Relaxed structures from a DFT study of Pt(PF3)2 adsorbed on Pt(111)

They can include metastable forms and reference structures, such as a clean host or a free molecule. Learned potentials proposed many of the starting structures, and made any amorphous part.

A slab (F6P2Pt77), relaxed in rev-vdW-DF2 with the first 38 atoms held:
85
Lattice="12.1874 0 0 -6.0937 10.5546 0 0 0 25" pbc="T T F"
Pt 0 0 6
Pt 4.811 0.555 6
Pt 9.622 1.111 6
Pt 2.245 1.667 6
Pt 7.056 2.222 6
Pt -0.321 2.777 6
Pt 4.49 3.333 6
Pt 9.301 3.889 6
Pt 1.924 4.444 6
Pt 6.735 5 6
Pt -0.641 5.555 6
Pt 4.169 6.111 6
Pt -3.207 6.666 6
Pt 1.604 7.222 6
Pt 6.414 7.777 6
Pt -0.962 8.333 6
Pt 3.849 8.888 6
Pt -3.528 9.444 6
Pt 1.283 9.999 6
Pt 3.207 0.37 8.283
Pt 8.018 0.926 8.283
Pt 0.641 1.481 8.283
Pt 5.452 2.037 8.283
Pt 10.263 2.592 8.283
Pt 2.886 3.148 8.283
Pt 7.697 3.703 8.283
Pt 0.321 4.259 8.283
Pt 5.132 4.814 8.283
Pt -2.245 5.37 8.283
Pt 2.566 5.925 8.283
Pt 7.377 6.481 8.283
Pt 0 7.036 8.283
Pt 4.811 7.592 8.283
Pt -2.566 8.147 8.283
Pt 2.245 8.703 8.283
Pt -5.132 9.258 8.283
Pt -0.321 9.814 8.283
Pt 4.49 10.369 8.283
Pt 1.603 0.191 10.539
Pt 11.224 1.301 10.536
Pt 8.658 2.412 10.543
Pt 1.288 2.967 10.543
Pt 6.09 3.523 10.539
Pt -1.281 4.082 10.537
Pt 3.525 4.629 10.543
Pt 8.336 5.19 10.538
Pt 0.964 5.751 10.549
Pt 5.763 6.301 10.541
Pt -1.603 6.862 10.55
Pt 3.196 7.411 10.55
Pt -4.174 7.966 10.542
Pt 5.446 9.079 10.537
Pt 2.877 10.19 10.55
Pt 6.412 0.743 10.559
Pt 3.857 1.84 10.557
Pt 0.639 8.525 10.567
Pt -1.923 9.632 10.559
Pt 0.003 0.025 12.835
Pt 9.65 1.147 12.839
Pt 2.243 1.688 12.843
Pt 7.054 2.271 12.832
Pt -0.317 2.798 12.833
Pt 4.486 3.357 12.84
Pt 9.3 3.909 12.835
Pt 1.923 4.465 12.841
Pt 6.727 5.026 12.835
Pt -0.645 5.558 12.833
Pt 4.162 6.131 12.84
Pt -3.235 6.668 12.838
Pt 6.402 7.796 12.835
Pt 3.861 8.909 12.832
Pt -3.557 9.469 12.832
Pt 4.8 0.588 12.889
Pt 1.598 7.244 12.868
Pt -1.029 8.3 12.855
Pt 1.348 10.07 12.855
Pt -0.054 9.469 14.953
F 7.433 1.607 16.158
F -3.03 8.882 16.156
P 7.368 0.046 16.289
F -1.623 6.95 16.284
P -1.512 8.513 16.29
F 2.806 10.275 16.278
F -1.359 8.73 17.839
F 1.026 10.511 17.838

A slab (F6P2Pt77), relaxed in rev-vdW-DF2 with the first 38 atoms held:
85
Lattice="12.1874 0 0 -6.0937 10.5546 0 0 0 25" pbc="T T F"
Pt 0 0 6
Pt 4.811 0.555 6
Pt 9.622 1.111 6
Pt 2.245 1.667 6
Pt 7.056 2.222 6
Pt -0.321 2.777 6
Pt 4.49 3.333 6
Pt 9.301 3.889 6
Pt 1.924 4.444 6
Pt 6.735 5 6
Pt -0.641 5.555 6
Pt 4.169 6.111 6
Pt -3.207 6.666 6
Pt 1.604 7.222 6
Pt 6.414 7.777 6
Pt -0.962 8.333 6
Pt 3.849 8.888 6
Pt -3.528 9.444 6
Pt 1.283 9.999 6
Pt 3.207 0.37 8.283
Pt 8.018 0.926 8.283
Pt 0.641 1.481 8.283
Pt 5.452 2.037 8.283
Pt 10.263 2.592 8.283
Pt 2.886 3.148 8.283
Pt 7.697 3.703 8.283
Pt 0.321 4.259 8.283
Pt 5.132 4.814 8.283
Pt -2.245 5.37 8.283
Pt 2.566 5.925 8.283
Pt 7.377 6.481 8.283
Pt 0 7.036 8.283
Pt 4.811 7.592 8.283
Pt -2.566 8.147 8.283
Pt 2.245 8.703 8.283
Pt -5.132 9.258 8.283
Pt -0.321 9.814 8.283
Pt 4.49 10.369 8.283
Pt 1.603 0.191 10.539
Pt 11.224 1.301 10.536
Pt 8.658 2.412 10.543
Pt 1.288 2.967 10.543
Pt 6.09 3.523 10.539
Pt -1.281 4.082 10.537
Pt 3.525 4.629 10.543
Pt 8.336 5.19 10.538
Pt 0.964 5.751 10.549
Pt 5.763 6.301 10.541
Pt -1.603 6.862 10.55
Pt 3.196 7.411 10.55
Pt -4.174 7.966 10.542
Pt 5.446 9.079 10.537
Pt 2.877 10.19 10.55
Pt 6.412 0.743 10.559
Pt 3.857 1.84 10.557
Pt 0.639 8.525 10.567
Pt -1.923 9.632 10.559
Pt 0.003 0.025 12.835
Pt 9.65 1.147 12.839
Pt 2.243 1.688 12.843
Pt 7.054 2.271 12.832
Pt -0.317 2.798 12.833
Pt 4.486 3.357 12.84
Pt 9.3 3.909 12.835
Pt 1.923 4.465 12.841
Pt 6.727 5.026 12.835
Pt -0.645 5.558 12.833
Pt 4.162 6.131 12.839
Pt -3.235 6.668 12.838
Pt 6.402 7.796 12.835
Pt 3.861 8.909 12.832
Pt -3.557 9.469 12.832
Pt 4.8 0.588 12.89
Pt 1.598 7.244 12.868
Pt -1.029 8.3 12.854
Pt 1.348 10.07 12.855
Pt -0.052 9.466 14.953
F 7.443 1.601 16.157
F -3.027 8.873 16.156
P 7.371 0.041 16.29
F -1.616 6.944 16.283
P -1.508 8.507 16.29
F 2.808 10.262 16.282
F -1.355 8.724 17.839
F 1.027 10.508 17.838

A slab (F6P2Pt77), relaxed in rev-vdW-DF2 with the first 38 atoms held:
85
Lattice="12.1874 0 0 -6.0937 10.5546 0 0 0 25" pbc="T T F"
Pt 0 0 6
Pt 4.811 0.555 6
Pt 9.622 1.111 6
Pt 2.245 1.667 6
Pt 7.056 2.222 6
Pt -0.321 2.777 6
Pt 4.49 3.333 6
Pt 9.301 3.889 6
Pt 1.924 4.444 6
Pt 6.735 5 6
Pt -0.641 5.555 6
Pt 4.169 6.111 6
Pt -3.207 6.666 6
Pt 1.604 7.222 6
Pt 6.414 7.777 6
Pt -0.962 8.333 6
Pt 3.849 8.888 6
Pt -3.528 9.444 6
Pt 1.283 9.999 6
Pt 3.207 0.37 8.283
Pt 8.018 0.926 8.283
Pt 0.641 1.481 8.283
Pt 5.452 2.037 8.283
Pt 10.263 2.592 8.283
Pt 2.886 3.148 8.283
Pt 7.697 3.703 8.283
Pt 0.321 4.259 8.283
Pt 5.132 4.814 8.283
Pt -2.245 5.37 8.283
Pt 2.566 5.925 8.283
Pt 7.377 6.481 8.283
Pt 0 7.036 8.283
Pt 4.811 7.592 8.283
Pt -2.566 8.147 8.283
Pt 2.245 8.703 8.283
Pt -5.132 9.258 8.283
Pt -0.321 9.814 8.283
Pt 4.49 10.369 8.283
Pt 1.615 0.185 10.542
Pt 6.426 0.736 10.537
Pt 11.236 1.294 10.537
Pt 3.863 1.853 10.538
Pt 8.67 2.404 10.541
Pt 1.297 2.966 10.541
Pt 6.11 3.523 10.549
Pt -1.271 4.072 10.539
Pt 3.544 4.635 10.55
Pt 0.969 5.741 10.543
Pt 0.65 8.509 10.542
Pt 5.468 9.066 10.55
Pt -1.913 9.624 10.539
Pt 2.899 10.177 10.537
Pt 8.349 5.185 10.558
Pt 5.787 6.295 10.568
Pt -1.611 6.846 10.557
Pt 3.223 7.398 10.55
Pt -4.16 7.959 10.559
Pt 0.019 0.043 12.839
Pt 4.838 0.556 12.835
Pt 9.646 1.117 12.837
Pt 2.272 1.686 12.835
Pt 7.082 2.193 12.837
Pt -0.29 2.789 12.836
Pt 4.509 3.328 12.832
Pt 9.348 3.881 12.831
Pt 1.952 4.457 12.839
Pt -0.611 5.56 12.842
Pt 1.629 7.229 12.841
Pt -0.936 8.337 12.842
Pt 3.861 8.905 12.834
Pt -3.487 9.472 12.831
Pt 1.307 9.998 12.835
Pt 6.771 4.921 12.854
Pt 4.2 6.118 12.87
Pt -3.169 6.675 12.89
Pt 6.426 7.871 12.855
Pt 6.944 6.435 14.952
F 8.595 3.893 16.155
F -4.274 9.309 16.157
F 6.229 3.549 16.277
P 7.269 4.72 16.287
P 6.838 8.177 16.288
F 5.537 9.049 16.278
F 7.313 4.979 17.837
F 6.947 7.935 17.837

A slab (F6P2Pt77), relaxed in rev-vdW-DF2 with the first 38 atoms held:
85
Lattice="12.1874 0 0 -6.0937 10.5546 0 0 0 25" pbc="T T F"
Pt 0 0 6
Pt 4.811 0.555 6
Pt 9.622 1.111 6
Pt 2.245 1.667 6
Pt 7.056 2.222 6
Pt -0.321 2.777 6
Pt 4.49 3.333 6
Pt 9.301 3.889 6
Pt 1.924 4.444 6
Pt 6.735 5 6
Pt -0.641 5.555 6
Pt 4.169 6.111 6
Pt -3.207 6.666 6
Pt 1.604 7.222 6
Pt 6.414 7.777 6
Pt -0.962 8.333 6
Pt 3.849 8.888 6
Pt -3.528 9.444 6
Pt 1.283 9.999 6
Pt 3.207 0.37 8.283
Pt 8.018 0.926 8.283
Pt 0.641 1.481 8.283
Pt 5.452 2.037 8.283
Pt 10.263 2.592 8.283
Pt 2.886 3.148 8.283
Pt 7.697 3.703 8.283
Pt 0.321 4.259 8.283
Pt 5.132 4.814 8.283
Pt -2.245 5.37 8.283
Pt 2.566 5.925 8.283
Pt 7.377 6.481 8.283
Pt 0 7.036 8.283
Pt 4.811 7.592 8.283
Pt -2.566 8.147 8.283
Pt 2.245 8.703 8.283
Pt -5.132 9.258 8.283
Pt -0.321 9.814 8.283
Pt 4.49 10.369 8.283
Pt 1.612 0.185 10.536
Pt 6.422 0.726 10.533
Pt 11.235 1.295 10.541
Pt 3.859 1.842 10.543
Pt 8.67 2.404 10.534
Pt 1.292 2.969 10.544
Pt 6.098 3.511 10.533
Pt -1.267 4.073 10.537
Pt 8.347 5.18 10.531
Pt 5.76 6.297 10.543
Pt -1.594 6.841 10.538
Pt -4.166 7.954 10.537
Pt 5.456 9.069 10.534
Pt -1.914 9.616 10.528
Pt 2.895 10.181 10.537
Pt 3.526 4.628 10.555
Pt 0.98 5.761 10.599
Pt 3.195 7.4 10.609
Pt 0.664 8.495 10.579
Pt 0.028 0.008 12.836
Pt 4.828 0.519 12.832
Pt 9.643 1.12 12.838
Pt 2.251 1.647 12.843
Pt 7.095 2.221 12.83
Pt -0.319 2.769 12.842
Pt 4.552 3.257 12.806
Pt 9.31 3.883 12.834
Pt 6.773 4.999 12.816
Pt -0.672 5.534 12.839
Pt -3.203 6.663 12.837
Pt 6.443 7.786 12.835
Pt -0.997 8.336 12.819
Pt 3.898 8.937 12.831
Pt -3.523 9.444 12.832
Pt 1.303 10.042 12.824
Pt 1.897 4.404 12.864
Pt 4.226 6.134 12.865
Pt 1.599 7.237 13.041
Pt 3.534 4.49 14.897
P 1.497 7.419 15.187
F 0.579 8.525 15.808
F 0.985 6.2 16.03
F 2.81 7.738 15.979
F 5.996 5.825 16.431
P 4.975 4.632 16.474
F 5.997 3.456 16.665
F 4.499 4.783 17.966

A slab (F6P2Pt77), relaxed in rev-vdW-DF2 with the first 38 atoms held:
85
Lattice="12.1874 0 0 -6.0937 10.5546 0 0 0 25" pbc="T T F"
Pt 0 0 6
Pt 4.811 0.555 6
Pt 9.622 1.111 6
Pt 2.245 1.667 6
Pt 7.056 2.222 6
Pt -0.321 2.777 6
Pt 4.49 3.333 6
Pt 9.301 3.889 6
Pt 1.924 4.444 6
Pt 6.735 5 6
Pt -0.641 5.555 6
Pt 4.169 6.111 6
Pt -3.207 6.666 6
Pt 1.604 7.222 6
Pt 6.414 7.777 6
Pt -0.962 8.333 6
Pt 3.849 8.888 6
Pt -3.528 9.444 6
Pt 1.283 9.999 6
Pt 3.207 0.37 8.283
Pt 8.018 0.926 8.283
Pt 0.641 1.481 8.283
Pt 5.452 2.037 8.283
Pt 10.263 2.592 8.283
Pt 2.886 3.148 8.283
Pt 7.697 3.703 8.283
Pt 0.321 4.259 8.283
Pt 5.132 4.814 8.283
Pt -2.245 5.37 8.283
Pt 2.566 5.925 8.283
Pt 7.377 6.481 8.283
Pt 0 7.036 8.283
Pt 4.811 7.592 8.283
Pt -2.566 8.147 8.283
Pt 2.245 8.703 8.283
Pt -5.132 9.258 8.283
Pt -0.321 9.814 8.283
Pt 4.49 10.369 8.283
Pt 1.61 0.2 10.545
Pt 6.417 0.754 10.54
Pt 3.842 1.865 10.547
Pt 8.672 2.422 10.535
Pt 6.095 3.528 10.548
Pt 3.526 4.631 10.541
Pt 8.356 5.195 10.527
Pt 5.784 6.306 10.531
Pt -1.592 6.859 10.53
Pt 3.21 7.417 10.537
Pt -4.16 7.976 10.535
Pt 0.645 8.527 10.536
Pt 5.458 9.091 10.532
Pt -1.92 9.645 10.54
Pt 2.894 10.197 10.53
Pt 11.245 1.326 10.579
Pt 1.267 2.967 10.617
Pt -1.255 4.069 10.586
Pt 0.979 5.736 10.566
Pt 4.847 0.582 12.845
Pt 9.614 1.111 12.814
Pt 7.107 2.245 12.836
Pt 4.612 3.387 12.819
Pt 9.288 3.951 12.828
Pt 6.776 5.06 12.837
Pt -0.649 5.652 12.836
Pt 4.205 6.168 12.814
Pt -3.188 6.711 12.835
Pt 1.619 7.291 12.843
Pt 6.438 7.805 12.831
Pt -0.947 8.388 12.838
Pt 3.869 8.921 12.833
Pt -3.508 9.465 12.836
Pt 1.297 10.032 12.834
Pt -6.073 10.543 12.83
Pt 2.277 1.647 12.858
Pt 1.928 4.564 12.865
Pt -0.323 2.816 13.043
Pt 2.992 3.124 14.871
P -0.549 2.797 15.188
F 10.229 2.512 15.807
F 0.279 1.765 16.03
F -0.207 4.102 15.985
F 3.704 5.948 16.201
P 3.605 4.406 16.48
F 5.023 4.194 17.123
F 2.748 4.462 17.8
